First-principles data

interstitial O near the interface of SiO2 on the polar faces of GaN, 5.1 Å into the GaN from interface 2, the N face, (000-1), of GaN against SiO2, bonded to 4 Ga at charge +2, bonded to 3 Ga at charge -2; HSE06 (remark: one site in one model; the defect moves or rebonds away from this site); net spin moment (charge state +2): 2 μB; length of the O atom's shortest bond, to Ga (charge state +2): 1.952 Å; intrinsic atomic orbital (IAO) charge of the O atom (charge state +2): -0.70 e; largest Hirshfeld spin of one atom, on N (charge state +2): 0.74 μB